[r²SCAN] Y2Al2C3 (R-3m): E_f = -0.49 eV/atom
[r2SCAN+rVV10] CaCu2S2 (P-3m1): E_f = -1.11 eV/atom